CSi9 (space group R3m) was studied in PET-MAD-S 1.6 (machine-learned potential) (remark: without LO-TO splitting), where its top zone-centre optical mode equals 757 cm-1.
BiLuRa2O6 (space group Fm-3m) was studied in GGA-PBEsol (remark: without LO-TO splitting), where its top zone-centre optical mode equals 663 cm-1.
ordered Sn0.2Si0.8C (space group R3m) was studied in GGA-PBEsol (remark: without LO-TO splitting), where its top zone-centre optical mode equals 925 cm-1.
Within GGA-PBEsol, Ga2Al2N3As (space group Cm) (remark: without LO-TO splitting) is found to have a top zone-centre optical mode of 651 cm-1.
Within PET-OMAD-S (machine-learned potential), SnZnCuIr (space group I-4m2) (remark: without LO-TO splitting) is found to have a top zone-centre optical mode of 193 cm-1.
Within r²SCAN, In6N5As (space group P31m) (remark: without LO-TO splitting) is found to have a top zone-centre optical mode of 566 cm-1.
AlY2Si2 (space group Immm) (under biaxial strain of +1% in the (001) plane) was studied in GGA-PBEsol (remark: without LO-TO splitting), where its top zone-centre optical mode equals 361 cm-1.
Within PET-OMat-S (machine-learned potential), Sr2ZnAgP2 (space group P-6m2) (remark: without LO-TO splitting) is found to have a top zone-centre optical mode of 253 cm-1.
AuCs4HCl2 (space group P2/m) was studied in MACE-MPA-0 (machine-learned potential) (remark: without LO-TO splitting), where its top zone-centre optical mode equals 459 cm-1.
Within LDA, HfAuAl (space group F-43m) (remark: without LO-TO splitting) is found to have a top zone-centre optical mode of 265 cm-1.
AlAgKF6 (space group C2) was studied in GGA-PBEsol (remark: without LO-TO splitting), where its top zone-centre optical mode equals 602 cm-1.
Within CHGNet 0.3.0 (machine-learned potential), Pb2TiNbO6 (space group P4/mmm) (+1% biaxial strain in the (001) plane) (remark: without LO-TO splitting) is found to have a top zone-centre optical mode of 511 cm-1.